Relaxed structures from a DFT study of interstitial Cu at the Al core of the 30° Shockley partial in AlSb (F-43m)

They can include metastable forms and reference structures, such as a clean host or a free molecule. Learned potentials proposed many of the starting structures, and made any amorphous part.

The defect in the perfect supercell (Al288CuSb288, net moment 1 μB), relaxed in r2SCAN:
577
Lattice="22.7057 -21.4071 0 22.7057 21.4071 0 0 0 17.4789" pbc="T T T"
Sb 22.704 -18.731 0.001
Al 25.226 -17.839 0.001
Sb 17.658 -15.16 0.001
Sb 25.225 -15.163 0.001
Al 20.181 -14.27 0.001
Al 27.748 -14.272 0.001
Sb 12.611 -11.594 0.001
Sb 20.179 -11.595 0.001
Sb 27.747 -11.596 0.001
Al 15.134 -10.703 0.001
Al 22.702 -10.703 0.001
Al 30.269 -10.706 0.001
Sb 15.133 -8.027 0.001
Sb 22.701 -8.028 0.001
Sb 30.267 -8.03 -0.001
Al 32.792 -7.151 0.003
Al 10.088 -7.134 0.001
Al 17.656 -7.135 0.001
Al 25.224 -7.136 0.001
Sb 10.088 -4.459 0.001
Sb 17.656 -4.459 0.001
Sb 25.222 -4.46 0.001
Sb 32.782 -4.471 0.016
Sb 40.367 -4.459 0.005
Al 5.043 -3.567 0.001
Al 12.611 -3.567 0.001
Al 20.178 -3.567 0.001
Al 27.744 -3.569 0
Sb 5.044 -0.891 0.001
Sb 12.611 -0.891 0.001
Sb 20.179 -0.892 0.001
Sb 27.743 -0.893 0.003
Sb 35.331 -0.875 0.023
Sb 42.888 -0.892 0.002
Al -0.001 0.001 0.001
Al 7.566 0.001 0.001
Al 15.134 0.001 0.001
Al 22.702 0 0.001
Al 30.259 0.01 0.015
Al 37.859 0.011 0.006
Sb 7.566 2.677 0.001
Sb 15.134 2.677 0.001
Sb 22.703 2.676 0.001
Sb 30.272 2.683 0.003
Sb 37.842 2.683 0
Al 10.089 3.569 0.001
Al 17.657 3.568 0.001
Al 25.225 3.568 0.001
Al 40.366 3.572 0.001
Sb 10.089 6.245 0.001
Sb 17.658 6.244 0.001
Sb 25.226 6.244 0.001
Sb 32.794 6.244 0.001
Al 12.612 7.136 0.001
Al 20.18 7.136 0.001
Al 27.748 7.137 0.001
Al 35.317 7.137 0.001
Sb 12.612 9.811 0.001
Sb 20.18 9.812 0
Sb 27.749 9.812 0.001
Al 15.135 10.702 0.002
Al 22.703 10.704 0.001
Al 30.271 10.705 0.001
Sb 15.136 13.378 0.004
Sb 22.703 13.38 0.001
Sb 30.272 13.38 0.001
Al 17.658 14.272 0
Al 25.226 14.272 0.001
Sb 25.227 16.948 0.001
Al 20.184 17.84 0.003
Al 21.442 -17.839 2.186
Sb 21.441 -15.163 2.186
Sb 29.01 -15.163 2.186
Al 16.395 -14.271 2.186
Al 23.964 -14.271 2.186
Sb 16.395 -11.595 2.186
Sb 23.963 -11.595 2.186
Sb 31.533 -11.595 2.185
Al 11.35 -10.703 2.186
Al 18.918 -10.703 2.186
Al 26.486 -10.703 2.186
Sb 11.35 -8.027 2.186
Sb 18.917 -8.028 2.186
Sb 26.486 -8.027 2.186
Sb 34.059 -8.03 2.188
Al 13.872 -7.135 2.186
Al 21.44 -7.135 2.186
Al 29.009 -7.135 2.186
Al 36.58 -7.133 2.187
Sb 6.305 -4.459 2.185
Sb 13.872 -4.459 2.186
Sb 21.439 -4.46 2.186
Sb 29.003 -4.459 2.186
Sb 36.575 -4.458 2.177
Al 8.827 -3.567 2.186
Al 16.395 -3.567 2.186
Al 23.961 -3.568 2.186
Al 31.522 -3.562 2.2
Al 39.099 -3.57 2.187
Sb 1.26 -0.892 2.186
Sb 8.828 -0.891 2.185
Sb 16.395 -0.891 2.185
Sb 23.96 -0.892 2.187
Sb 31.531 -0.888 2.189
Sb 39.107 -0.894 2.19
Al 3.783 0.001 2.186
Al 11.35 0.001 2.185
Al 18.918 0 2.186
Al 26.483 0 2.187
Al 34.051 0.01 2.202
Al 41.629 0 2.188
Sb 3.782 2.677 2.186
Sb 11.35 2.677 2.185
Sb 18.919 2.676 2.185
Sb 26.487 2.676 2.186
Sb 34.053 2.683 2.187
Sb 41.625 2.676 2.186
Al 6.305 3.569 2.186
Al 13.873 3.568 2.186
Al 21.441 3.568 2.186
Al 29.009 3.571 2.187
Al 36.579 3.569 2.187
Sb 13.873 6.244 2.186
Sb 21.442 6.244 2.185
Sb 29.009 6.246 2.187
Sb 36.578 6.245 2.186
Al 8.827 7.136 2.186
Al 16.396 7.135 2.186
Al 23.964 7.136 2.186
Al 31.533 7.136 2.185
Sb 16.397 9.811 2.186
Sb 23.965 9.812 2.185
Sb 31.533 9.812 2.186
Al 11.351 10.702 2.187
Al 18.919 10.704 2.185
Al 26.487 10.704 2.186
Sb 18.919 13.38 2.185
Sb 26.488 13.38 2.186
Al 21.442 14.271 2.186
Al 29.01 14.272 2.186
Sb 21.444 16.947 2.187
Al 23.966 17.84 2.186
Sb 22.704 -18.731 4.371
Al 25.226 -17.838 4.37
Sb 17.657 -15.163 4.371
Sb 25.226 -15.163 4.37
Al 20.18 -14.271 4.371
Al 27.748 -14.271 4.37
Sb 12.611 -11.595 4.371
Sb 20.179 -11.595 4.371
Sb 27.748 -11.595 4.37
Al 15.134 -10.703 4.371
Al 22.702 -10.703 4.371
Al 30.271 -10.703 4.37
Sb 15.133 -8.027 4.371
Sb 22.702 -8.028 4.37
Sb 30.271 -8.027 4.37
Al 10.088 -7.135 4.371
Al 17.656 -7.135 4.371
Al 25.224 -7.136 4.371
Al 32.794 -7.135 4.37
Sb 10.089 -4.459 4.37
Sb 17.655 -4.46 4.371
Sb 25.222 -4.46 4.371
Sb 32.796 -4.459 4.373
Sb 40.364 -4.46 4.37
Al 5.044 -3.567 4.37
Al 12.611 -3.567 4.37
Al 20.178 -3.567 4.371
Al 27.744 -3.567 4.372
Al 35.32 -3.57 4.367
Sb 5.044 -0.891 4.37
Sb 12.611 -0.891 4.37
Sb 20.178 -0.892 4.371
Sb 27.746 -0.891 4.371
Sb 35.318 -0.894 4.375
Sb 42.889 -0.892 4.372
Al -0.001 0.001 4.371
Al 7.566 0.001 4.37
Al 15.134 0 4.37
Al 22.7 0.001 4.371
Al 30.268 0.003 4.374
Al 37.84 0.001 4.371
Sb 7.566 2.677 4.37
Sb 15.134 2.676 4.37
Sb 22.702 2.676 4.371
Sb 30.27 2.678 4.371
Sb 37.84 2.676 4.371
Al 10.089 3.569 4.37
Al 17.657 3.568 4.37
Al 25.225 3.569 4.37
Al 32.792 3.572 4.373
Al 40.363 3.568 4.37
Sb 10.089 6.245 4.37
Sb 17.658 6.243 4.37
Sb 25.225 6.244 4.371
Sb 32.793 6.247 4.372
Al 12.612 7.135 4.371
Al 20.18 7.136 4.37
Al 27.748 7.138 4.371
Al 35.317 7.137 4.371
Sb 12.612 9.811 4.371
Sb 20.181 9.812 4.37
Sb 27.748 9.813 4.371
Al 15.135 10.704 4.37
Al 22.703 10.704 4.37
Al 30.271 10.705 4.37
Sb 15.135 13.379 4.37
Sb 22.704 13.38 4.37
Sb 30.271 13.38 4.37
Al 17.658 14.271 4.37
Al 25.226 14.272 4.37
Sb 25.228 16.948 4.37
Al 20.181 17.839 4.371
Al 21.442 -17.839 6.555
Sb 21.441 -15.163 6.555
Sb 29.01 -15.162 6.555
Al 16.395 -14.271 6.556
Al 23.964 -14.271 6.555
Sb 16.395 -11.595 6.556
Sb 23.964 -11.595 6.555
Sb 31.533 -11.594 6.555
Al 11.35 -10.703 6.556
Al 18.918 -10.703 6.555
Al 26.487 -10.703 6.555
Sb 11.35 -8.027 6.556
Sb 18.918 -8.027 6.555
Sb 26.486 -8.027 6.555
Sb 34.056 -8.027 6.555
Al 13.872 -7.135 6.556
Al 21.44 -7.135 6.556
Al 29.009 -7.135 6.555
Al 36.58 -7.136 6.554
Sb 6.305 -4.459 6.555
Sb 13.872 -4.459 6.555
Sb 21.439 -4.46 6.556
Sb 29.009 -4.459 6.555
Sb 36.58 -4.46 6.553
Al 8.828 -3.567 6.555
Al 16.394 -3.567 6.555
Al 23.961 -3.567 6.556
Al 31.532 -3.566 6.556
Al 39.103 -3.568 6.555
Sb 1.261 -0.892 6.555
Sb 8.828 -0.891 6.555
Sb 16.394 -0.891 6.555
Sb 23.962 -0.891 6.555
Sb 31.532 -0.891 6.556
Sb 39.102 -0.892 6.556
Al 3.783 0.001 6.555
Al 11.35 0.001 6.555
Al 18.917 0 6.555
Al 26.485 0.001 6.556
Al 34.055 0 6.556
Al 41.625 0 6.556
Sb 3.782 2.677 6.555
Sb 11.35 2.677 6.555
Sb 18.918 2.676 6.555
Sb 26.486 2.677 6.556
Sb 34.055 2.676 6.556
Sb 41.624 2.676 6.555
Al 6.305 3.569 6.555
Al 13.873 3.568 6.555
Al 21.441 3.569 6.555
Al 29.008 3.57 6.556
Al 36.578 3.568 6.556
Sb 13.874 6.243 6.555
Sb 21.441 6.244 6.555
Sb 29.009 6.245 6.556
Sb 36.578 6.244 6.556
Al 8.827 7.137 6.555
Al 16.397 7.135 6.555
Al 23.964 7.136 6.555
Al 31.532 7.139 6.556
Sb 16.397 9.811 6.554
Sb 23.965 9.812 6.555
Sb 31.532 9.814 6.556
Al 11.35 10.704 6.555
Al 18.919 10.703 6.555
Al 26.487 10.705 6.556
Sb 18.92 13.379 6.555
Sb 26.487 13.381 6.555
Al 21.443 14.272 6.555
Al 29.01 14.272 6.556
Sb 21.444 16.947 6.555
Al 23.966 17.84 6.555
Sb 22.704 -18.73 8.74
Al 25.227 -17.838 8.74
Sb 17.657 -15.163 8.74
Sb 25.226 -15.162 8.74
Al 20.18 -14.271 8.74
Al 27.749 -14.27 8.74
Sb 12.611 -11.595 8.741
Sb 20.179 -11.595 8.74
Sb 27.748 -11.594 8.74
Al 15.134 -10.703 8.74
Al 22.702 -10.703 8.74
Al 30.271 -10.703 8.74
Sb 15.133 -8.027 8.74
Sb 22.702 -8.027 8.74
Sb 30.271 -8.027 8.74
Al 10.088 -7.135 8.74
Al 17.656 -7.135 8.74
Al 25.225 -7.135 8.74
Al 32.794 -7.135 8.74
Sb 10.089 -4.459 8.74
Sb 17.655 -4.459 8.74
Sb 25.223 -4.459 8.74
Sb 32.797 -4.459 8.738
Sb 40.366 -4.46 8.739
Al 5.044 -3.567 8.74
Al 12.611 -3.567 8.74
Al 20.178 -3.567 8.74
Al 27.745 -3.567 8.739
Al 35.32 -3.569 8.738
Sb 5.044 -0.891 8.74
Sb 12.611 -0.891 8.74
Sb 20.178 -0.892 8.74
Sb 27.747 -0.891 8.74
Sb 35.319 -0.894 8.737
Sb 42.889 -0.892 8.739
Al 0 0.001 8.739
Al 7.567 0.001 8.74
Al 15.134 0.001 8.741
Al 22.7 0.001 8.74
Al 30.268 0.003 8.738
Al 37.842 0.001 8.741
Sb 7.566 2.677 8.74
Sb 15.134 2.676 8.74
Sb 22.702 2.677 8.74
Sb 30.271 2.678 8.74
Sb 37.84 2.676 8.741
Al 10.089 3.569 8.74
Al 17.657 3.568 8.74
Al 25.225 3.569 8.741
Al 32.793 3.571 8.74
Al 40.364 3.568 8.741
Sb 10.089 6.245 8.74
Sb 17.658 6.243 8.74
Sb 25.225 6.244 8.74
Sb 32.794 6.246 8.74
Al 12.612 7.136 8.74
Al 20.18 7.136 8.74
Al 27.748 7.138 8.74
Al 35.317 7.136 8.741
Sb 12.613 9.811 8.739
Sb 20.181 9.812 8.74
Sb 27.748 9.813 8.74
Al 15.136 10.703 8.739
Al 22.703 10.704 8.74
Al 30.271 10.705 8.741
Sb 15.136 13.378 8.738
Sb 22.704 13.38 8.74
Sb 30.271 13.38 8.741
Al 17.659 14.271 8.739
Al 25.226 14.272 8.741
Sb 25.228 16.948 8.74
Al 20.182 17.839 8.739
Al 21.442 -17.838 10.925
Sb 21.442 -15.162 10.925
Sb 29.011 -15.162 10.925
Al 16.396 -14.27 10.925
Al 23.965 -14.271 10.925
Sb 16.395 -11.594 10.925
Sb 23.964 -11.595 10.925
Sb 31.533 -11.594 10.925
Al 11.35 -10.703 10.925
Al 18.918 -10.703 10.925
Al 26.487 -10.703 10.925
Sb 11.35 -8.027 10.925
Sb 18.917 -8.027 10.925
Sb 26.487 -8.027 10.925
Sb 34.059 -8.029 10.922
Al 13.872 -7.135 10.925
Al 21.44 -7.135 10.925
Al 29.01 -7.135 10.925
Al 36.581 -7.136 10.921
Sb 6.305 -4.459 10.925
Sb 13.872 -4.459 10.925
Sb 21.439 -4.459 10.925
Sb 29.005 -4.458 10.925
Sb 36.58 -4.461 10.923
Al 8.828 -3.567 10.925
Al 16.395 -3.567 10.925
Al 23.962 -3.567 10.925
Al 31.524 -3.561 10.911
Al 39.103 -3.569 10.922
Sb 1.261 -0.891 10.925
Sb 8.828 -0.891 10.925
Sb 16.395 -0.891 10.925
Sb 23.961 -0.891 10.924
Sb 31.532 -0.887 10.923
Sb 39.108 -0.893 10.922
Al 3.783 0.001 10.925
Al 11.35 0.001 10.925
Al 18.918 0.001 10.925
Al 26.483 0 10.924
Al 34.052 0.01 10.91
Al 41.63 0.001 10.923
Sb 3.783 2.677 10.925
Sb 11.35 2.677 10.925
Sb 18.919 2.676 10.925
Sb 26.487 2.676 10.925
Sb 34.055 2.683 10.925
Sb 41.626 2.677 10.925
Al 6.305 3.569 10.925
Al 13.873 3.569 10.925
Al 21.441 3.569 10.925
Al 29.009 3.572 10.924
Al 36.58 3.569 10.925
Sb 13.873 6.244 10.925
Sb 21.442 6.244 10.925
Sb 29.009 6.247 10.925
Sb 36.578 6.245 10.926
Al 8.827 7.137 10.925
Al 16.397 7.135 10.924
Al 23.964 7.136 10.925
Al 31.533 7.136 10.926
Sb 16.397 9.811 10.924
Sb 23.965 9.812 10.925
Sb 31.533 9.812 10.925
Al 11.351 10.702 10.924
Al 18.919 10.704 10.925
Al 26.487 10.704 10.925
Sb 18.919 13.38 10.925
Sb 26.488 13.38 10.925
Al 21.442 14.272 10.925
Al 29.01 14.272 10.925
Sb 21.445 16.948 10.924
Al 23.967 17.84 10.925
Sb 22.704 -18.73 13.11
Al 25.227 -17.839 13.11
Sb 17.658 -15.16 13.11
Sb 25.226 -15.163 13.11
Al 20.181 -14.27 13.11
Al 27.748 -14.271 13.11
Sb 12.611 -11.594 13.11
Sb 20.179 -11.594 13.11
Sb 27.747 -11.596 13.11
Al 15.134 -10.703 13.11
Al 22.702 -10.703 13.11
Al 30.27 -10.705 13.11
Sb 15.133 -8.027 13.11
Sb 22.701 -8.027 13.11
Sb 30.267 -8.029 13.111
Al 32.793 -7.151 13.108
Al 10.088 -7.135 13.11
Al 17.656 -7.135 13.11
Al 25.224 -7.136 13.11
Sb 10.089 -4.459 13.11
Sb 17.656 -4.459 13.11
Sb 25.222 -4.46 13.11
Sb 32.786 -4.47 13.095
Sb 40.367 -4.458 13.106
Al 5.044 -3.567 13.11
Al 12.611 -3.566 13.11
Al 20.179 -3.567 13.11
Al 27.744 -3.569 13.111
Al 35.315 -3.56 13.118
Sb 5.044 -0.891 13.11
Sb 12.611 -0.891 13.11
Sb 20.179 -0.891 13.11
Sb 27.743 -0.893 13.108
Sb 35.332 -0.877 13.09
Sb 42.889 -0.891 13.11
Al 0 0.001 13.11
Al 7.566 0.001 13.11
Al 15.134 0.001 13.11
Al 22.702 0.001 13.11
Al 30.26 0.01 13.098
Al 37.859 0.01 13.107
Sb 7.566 2.677 13.11
Sb 15.135 2.677 13.11
Sb 22.703 2.676 13.11
Sb 30.272 2.683 13.109
Sb 37.843 2.683 13.112
Al 10.089 3.569 13.11
Al 17.657 3.569 13.11
Al 25.226 3.568 13.11
Al 32.798 3.568 13.116
Al 40.366 3.572 13.11
Sb 10.089 6.245 13.11
Sb 17.658 6.244 13.11
Sb 25.226 6.244 13.11
Sb 32.795 6.244 13.111
Al 12.612 7.136 13.11
Al 20.18 7.137 13.11
Al 27.748 7.137 13.111
Al 35.317 7.137 13.111
Sb 12.612 9.812 13.109
Sb 20.181 9.812 13.11
Sb 27.749 9.812 13.11
Al 15.136 10.702 13.108
Al 22.703 10.704 13.11
Al 30.272 10.705 13.11
Sb 15.136 13.377 13.105
Sb 22.703 13.38 13.11
Sb 30.272 13.38 13.11
Al 17.658 14.273 13.11
Al 25.226 14.272 13.11
Sb 25.227 16.948 13.11
Al 20.184 17.84 13.108
Al 21.444 -17.838 15.295
Sb 21.442 -15.163 15.295
Sb 29.01 -15.163 15.295
Al 16.395 -14.271 15.295
Al 23.964 -14.271 15.295
Sb 16.395 -11.595 15.295
Sb 23.963 -11.596 15.295
Sb 31.532 -11.596 15.295
Al 11.35 -10.702 15.295
Al 18.918 -10.703 15.295
Al 26.485 -10.704 15.295
Sb 11.35 -8.027 15.295
Sb 18.917 -8.027 15.295
Sb 26.484 -8.029 15.295
Sb 34.056 -8.031 15.295
Al 36.582 -7.152 15.294
Al 13.872 -7.135 15.295
Al 21.44 -7.135 15.295
Al 29.005 -7.136 15.295
Sb 6.305 -4.459 15.295
Sb 13.872 -4.459 15.295
Sb 21.439 -4.46 15.295
Sb 29.006 -4.461 15.294
Sb 36.599 -4.472 15.292
Al 8.827 -3.567 15.295
Al 16.395 -3.567 15.295
Al 23.962 -3.568 15.295
Al 31.538 -3.561 15.296
Al 39.12 -3.562 15.295
Cu 34.041 -2.719 15.273
Sb 1.26 -0.892 15.295
Sb 8.828 -0.891 15.295
Sb 16.395 -0.891 15.295
Sb 23.964 -0.892 15.295
Sb 31.509 -0.878 15.296
Sb 39.107 -0.888 15.296
Al 3.783 0.001 15.295
Al 11.35 0.001 15.295
Al 18.918 0.001 15.295
Al 26.487 0.001 15.295
Al 34.058 -0.04 15.297
Al 41.63 0.003 15.295
Sb 3.782 2.677 15.295
Sb 11.35 2.677 15.295
Sb 18.919 2.676 15.295
Sb 26.487 2.676 15.295
Sb 34.056 2.659 15.295
Sb 41.626 2.678 15.295
Al 6.305 3.569 15.295
Al 13.873 3.569 15.295
Al 21.442 3.569 15.295
Al 29.009 3.569 15.295
Al 36.573 3.568 15.295
Sb 13.874 6.245 15.295
Sb 21.442 6.244 15.295
Sb 29.01 6.245 15.295
Sb 36.578 6.244 15.295
Al 8.827 7.136 15.295
Al 16.396 7.137 15.295
Al 23.965 7.136 15.295
Al 31.533 7.137 15.295
Sb 16.396 9.812 15.294
Sb 23.965 9.812 15.295
Sb 31.533 9.813 15.295
Al 11.35 10.7 15.295
Al 18.919 10.704 15.295
Al 26.487 10.704 15.295
Sb 18.919 13.38 15.294
Sb 26.488 13.38 15.295
Al 21.442 14.272 15.295
Al 29.01 14.272 15.295
Sb 21.442 16.948 15.295
Al 23.965 17.84 15.295
Al 35.305 -3.554 17.459
Al 32.797 3.568 17.474
